Calculated properties

* Si<sub>2</sub>Cl<sub>6</sub> on the siloxane-terminated α-quartz SiO<sub>2</sub>(0001) surface, coverage 0.70 × 10¹⁴ cm⁻², molecular state: r2SCAN+rVV10 (remark: not checked against measurements) ΔE<sub>ads</sub> (negative means binding) -0.42 eV
* subsurface oxygen occupying an interstitial position in Pd(111), 1.7 O atoms/nm², lowest-energy site 2.15–4.3 Å below the surface: rev-vdW-DF2 vertical position of O above the clean surface's outermost atoms -3.72 Å, r(O–nearest Pd) 1.95 Å, QTAIM charge of O -0.69 e
* InGaZnO<sub>4</sub> quenched into the amorphous state at 3 K ps⁻¹, In atom (bonded to 5 O; 3.70 Å from the defect) at interstitial H (charge -1; as a hydroxyl; nearest metals Ga at 2.4 Å, In at 2.5 Å, Zn at 2.6 Å, In at 2.6 Å and Ga at 3.5 Å): LAK on r2SCAN geometries (remark: such values missed their lab check, which had only other elements; a learned potential made the glass; metals trap two of the electrons, and in HSE06 such forms are almost never as stable as charge +1; includes a lasting rearrangement of the glass) nuclear quadrupole interaction constant C_Q(¹¹⁵In) -214 MHz
* clean Mo(110), reaction Ru(EtCp)2 → C14H17Ru* + H* (by C-H scission; Ru(EtCp)2 = bis(ethylcyclopentadienyl)ruthenium), supercell area 1.12 nm², p<sub>gas</sub> = 10 Pa: transition-state theory on rev-vdW-DF2//r2SCAN+rVV10 (remark: this method missed its lab check on sticking probabilities; crowded by its periodic images; the adsorbed molecule has a nearly broken bond) log10(r<sub>net</sub> / s⁻¹) per site at 150 °C, competing reactions neglected 4.2, log10(r<sub>net</sub> / s⁻¹) per site at 250 °C, competing reactions neglected 4.1, log10(r<sub>net</sub> / s⁻¹) per site at 350 °C, competing reactions neglected 4.1, log10(r<sub>net</sub> / s⁻¹) per site at 450 °C, competing reactions neglected 4.1
* Cu<sub>2</sub>O(100) surface bearing 5.6 bridging OH groups per nm², representing the native oxide of copper, bis(dimethylamino)dimethylsilane adsorbed, in-plane cell area 1.43 nm²: transition-state theory on r2SCAN+rVV10 (remark: not checked against measurements) Arrhenius activation energy for molecular desorption (250 °C) 0.96 eV, base-10 logarithm of the Arrhenius A factor for non-dissociative desorption in s⁻¹ at 250 °C 19.3, log10 of the rate coefficient for molecular desorption in s⁻¹ at 150 °C 7.8, log10 of the rate coefficient for molecular desorption in s⁻¹ at 250 °C 10.0, log10 of the rate coefficient for molecular desorption in s⁻¹ at 350 °C 11.5, log10 of the rate coefficient for molecular desorption in s⁻¹ at 450 °C 12.5
* gas-phase ligand exchange via proton transfer NbCl<sub>5</sub> + HN(CH<sub>3</sub>)<sub>2</sub> → Nb(N(CH<sub>3</sub>)<sub>2</sub>)Cl<sub>4</sub> + HCl: PW6B95-D3(BJ)//ωB97X-D3(BJ) (remark: the same calculation in ωB97M-V missed its lab check on activation energies) enthalpic barrier at 298 K from infinitely separated reactants along the singlet reaction path 33.8 kJ mol⁻¹
* AlN(10-10) surface with each top-layer Al capped by one NH<sub>2</sub> and each top-layer N by one H, band of the C-H stretch of CH2 bonded to C and N (the 3rd highest in wavenumber of 3 such; 4 modes per cell) at the reacting site after the step N-H* + Hf(NEtMe)4 → N-Hf(NEtMe)3* + HNEtMe, 0.9 nm² per periodic cell: DFT (PBEsol) (remark: the product may have lower forms) bond length averaged over the stretching bonds 1.118 Å
* NH-covered Si-terminated IrSi(011) (cell axes b < a < c), slab cell with a surface area of 1.57 nm²: r2SCAN+rVV10//rev-vdW-DF2 (remark: not checked against measurements) average formation energy per adsorbate at a coverage of 0.6 nm⁻², relative to gas-phase NH<sub>3</sub> and H<sub>2</sub> 0.40 eV
* Ga<sub>2</sub>O<sub>3</sub> in the amorphous phase, O atom (bonded to 3 Ga at 1.81 to 1.99 Å), defect-free quenched configuration #3: HSE06 on r2SCAN geometries (remark: such values missed their lab check; a learned potential made the glass) NQCC C_Q for ¹⁷O 6.80 MHz
* silver at the Σ5 (310)[001] symmetric tilt grain boundary in fcc rhodium, solute on the roomiest Rh site, 0.91 nm² of boundary per solute atom: DFT (r2SCAN) (remark: this method missed its lab check) E<sub>seg</sub> relative to a substitutional site in bulk Rh (negative if bound) -0.75 eV
* the reaction Ni(dmap)2* → Ni(dmap)* + dmap* on Si-terminated NiSi2(111), dmap: 1-dimethylamino-2-propoxide: harmonic transition-state theory on optB88-vdW//rev-vdW-DF2 (remark: the same calculation in rev-vdW-DF2 missed its lab check on barriers) 200 °C forward rate constant, log10(k/s⁻¹) 6.8, 300 °C forward rate constant, log10(k/s⁻¹) 7.9, 400 °C forward rate constant, log10(k/s⁻¹) 8.7, log10 of the reverse reaction rate per site in s⁻¹ at unit coverages and 300 °C -21.1, log10 of the reactive uptake coefficient per gas-surface collision at T = 300 °C 0.0
* gaseous HfBr2⁻, doublet, anion of: hafnium dibromide: ωB97X-D3(BJ) harmonic wave number ν̃ of vibration 1 of 4 in order of increasing energy 34 cm^-1, harmonic wave number ν̃ of vibration 2 of 4 in order of increasing energy 35 cm^-1, harmonic wave number ν̃ of vibration 3 of 4 in order of increasing energy 192 cm^-1, harmonic wave number ν̃ of vibration 4 of 4 in order of increasing energy 239 cm^-1
* initially clean GaN(10-10) with 2.0 nm⁻² of N replaced, each by 3 Cl, 0.99 nm² slab cell: HSE06//r2SCAN+rVV10 E<sub>HOMO</sub> of the slab's top half (vs. vacuum level) -8.39 eV, CBM of the slab's upper half vs. vacuum -4.43 eV
* the reaction CH3CH2CH2* → CH3CHCH2* + H* on Si-terminated Mo3Si(110): r2SCAN+rVV10//rev-vdW-DF2 (remark: the same calculation in rev-vdW-DF2 missed its lab check) forward activation barrier from the adsorbed reactant 1.19 eV
* corundum (Al<sub>2</sub>O<sub>3</sub>), ruthenium replacing aluminum, charge -1, defect conc. 1E20 cm-3, w/o free-carrier scattering: HSE06 (partly with r2SCAN force constants) + T-matrix and Boltzmann transport (remark: the same calculation in r2SCAN missed its lab check on dopants that give free carriers) average phonon-defect scattering rate at 2 THz due to the mass difference only 0.72 ns⁻¹, average phonon-defect scattering rate at 3 THz due to the mass difference only 5.7 ns⁻¹, average phonon-defect scattering rate at 4 THz due to the mass difference only 41 ns⁻¹, average phonon-defect scattering rate at 6 THz due to the mass difference only 180 ns⁻¹, average phonon-defect scattering rate at 8 THz due to the mass difference only 79 ns⁻¹, average phonon-defect scattering rate at 12 THz due to the mass difference only 41 ns⁻¹
* amorphous In-Ga-Zn oxide (In:Ga:Zn = 5:1:3), O atom (neighbours Ga at 1.85 Å (which has 4 O), Ga at 1.86 Å (4 O), In at 2.20 Å (6 O)), defect-free, quenched sample 2, 1 eV broadening, energy scale calibrated to ZnO's measured peak: LAK with a full core hole on r2SCAN geometries (remark: such values missed their lab check; a learned potential made the glass) X-ray absorption onset E<sub>onset</sub> at the O K edge (0.25 Mb criterion) 532.29 eV, intensity-weighted mean energy of the O K-edge absorption (528–548 eV) 538.48 eV, X-ray absorption peak energy E<sub>p</sub> (O K edge, 1st of 2 peaks) 536.2 eV, photon energy of O K-edge absorption peak 2 of 2 546.3 eV